DFT results

Formula	Space group	Theory	Result
Ba2GaBi3	Pmm2	r2SCAN+rVV10	interband ε2 (0.5 eV) 21; interband ε2 (0.75 eV) 24; interband ε2 (1 eV) 19; interband ε2 (1.25 eV) 18; interband ε2 (1.5 eV) 17; interband ε2 (2 eV) 15
Ag$_2$LaMg$_3$	#191	r2SCAN meta-GGA	interband ε2 (0.5 eV) 71; interband ε2 (0.75 eV) 50; interband ε2 (1 eV) 33; interband ε2 (1.25 eV) 24; interband ε2 (1.5 eV) 22; interband ε2 (2 eV) 11
ErInRh	#189	r2SCAN meta-GGA	interband ε2 (0.5 eV) 101; interband ε2 (0.75 eV) 70; interband ε2 (1 eV) 36; interband ε2 (1.25 eV) 28; interband ε2 (1.5 eV) 18; interband ε2 (2 eV) 13
InNbNi$_6$	#123	r2SCAN meta-GGA	interband ε2 (0.5 eV) 11; interband ε2 (0.75 eV) 56; interband ε2 (1 eV) 77; interband ε2 (1.25 eV) 58; interband ε2 (1.5 eV) 61; interband ε2 (2 eV) 26
CaTa2Ir2	I4/mmm	r2SCAN meta-GGA	interband ε2 (0.5 eV) 28; interband ε2 (0.75 eV) 37; interband ε2 (1 eV) 37; interband ε2 (1.25 eV) 20; interband ε2 (1.5 eV) 14; interband ε2 (2 eV) 13
FeNi	P63/mmc	r2SCAN meta-GGA	interband ε2 (0.5 eV) 51; interband ε2 (0.75 eV) 45; interband ε2 (1 eV) 25; interband ε2 (1.25 eV) 19; interband ε2 (1.5 eV) 22; interband ε2 (2 eV) 18
Ca$_2$MgNi$_4$P$_3$	#115	r2SCAN meta-GGA	interband ε2 (3 eV) 9.0; interband ε2 (5 eV) 6.4
Al$_2$Ga$_9$Sr$_3$	#71	r2SCAN meta-GGA	interband ε2 (0.5 eV) 81; interband ε2 (0.75 eV) 42; interband ε2 (1 eV) 30; interband ε2 (1.25 eV) 26; interband ε2 (1.5 eV) 26; interband ε2 (2 eV) 31
CuNi$_2$Sr$_2$	#71	r2SCAN meta-GGA	interband ε2 (3 eV) 9.0; interband ε2 (5 eV) 3.7
Ga$_3$IrMg$_3$Pd$_2$	#189	r2SCAN meta-GGA	interband ε2 (0.5 eV) 88; interband ε2 (0.75 eV) 41; interband ε2 (1 eV) 37; interband ε2 (1.25 eV) 27; interband ε2 (1.5 eV) 25; interband ε2 (2 eV) 12
Y2Ru3Si5	Ibam	r2SCAN meta-GGA	interband ε2 (0.5 eV) 33; interband ε2 (0.75 eV) 32; interband ε2 (1 eV) 25; interband ε2 (1.25 eV) 19; interband ε2 (1.5 eV) 18; interband ε2 (2 eV) 15
AlCuSrZn	#160	r2SCAN meta-GGA	interband ε2 (3 eV) 6.2; interband ε2 (5 eV) 4.5
AsP	#166	r2SCAN+rVV10	interband ε2 (3 eV) 19; interband ε2 (5 eV) 13
AgCa$_6$In$_5$	#10	r2SCAN meta-GGA	interband ε2 (0.5 eV) 43; interband ε2 (0.75 eV) 21; interband ε2 (1 eV) 13; interband ε2 (1.25 eV) 13; interband ε2 (1.5 eV) 12; interband ε2 (2 eV) 11
BaYPt2Ga2	P-3m1	r2SCAN meta-GGA	interband ε2 (3 eV) 9.5; interband ε2 (5 eV) 6.7
Al$_3$Nb$_2$Zn$_3$	#47	r2SCAN meta-GGA	interband ε2 (3 eV) 14; interband ε2 (5 eV) 14
YAgSn	P63mc	r2SCAN meta-GGA	interband ε2 (3 eV) 14; interband ε2 (5 eV) 8.1
Fe$_4$GaTi	#216	r2SCAN meta-GGA	interband ε2 (0.5 eV) 79; interband ε2 (0.75 eV) 59; interband ε2 (1 eV) 53; interband ε2 (1.25 eV) 37; interband ε2 (1.5 eV) 34; interband ε2 (2 eV) 29
Au$_4$ScYZn$_2$	#166	r2SCAN meta-GGA	interband ε2 (0.5 eV) 86; interband ε2 (0.75 eV) 40; interband ε2 (1 eV) 22; interband ε2 (1.25 eV) 15; interband ε2 (1.5 eV) 12; interband ε2 (2 eV) 8.8
CaCu$_2$LaSi$_2$	#164	r2SCAN meta-GGA	interband ε2 (3 eV) 8.4; interband ε2 (5 eV) 7.2
Ni$_4$Rh$_4$Zn	#139	r2SCAN meta-GGA	interband ε2 (3 eV) 15; interband ε2 (5 eV) 5.9
RhS$_3$Y$_4$	#65	r2SCAN meta-GGA	interband ε2 (0.5 eV) 47; interband ε2 (0.75 eV) 28; interband ε2 (1 eV) 14; interband ε2 (1.25 eV) 8.7; interband ε2 (1.5 eV) 5.9; interband ε2 (2 eV) 5.5
Au$_2$Ba$_3$In$_3$	#63	r2SCAN meta-GGA	interband ε2 (3 eV) 11; interband ε2 (5 eV) 4.5
Nb3Zn	Pm-3m	r2SCAN meta-GGA	interband ε2 (3 eV) 21; interband ε2 (5 eV) 7.3